DFT results

Within DFT (r2SCAN), BaLa2In2O7 (P42/mnm, tetragonal) is found to have an energy above hull of 0.0 meV/atom, a cohesive energy of 5.70 eV/atom and a density of 6.85 g/cm³.

Within DFT (r2SCAN), RbErO2 (R-3m) (at 300 K) is found to have a median speed (heat carriers along the worst direction) of 1.6 km/s and a median lifetime (heat carriers along the worst direction) of 12 ps.

Mg2MoO4(SeO3) (P21) was studied in DFT (r2SCAN), where its electronic permittivity equals 3.06, its ionic permittivity equals 3.71, its refractive index equals 1.75, its birefringence equals 0.021, its reflectance below the gap equals 0.074 and its electronic polarisability equals 14.8 Å³ per formula unit.

ErCu4Ag (F-43m, cubic) was studied in DFT (r2SCAN) (remark: without LO-TO splitting), where its highest zone-center phonon equals 288 cm⁻¹.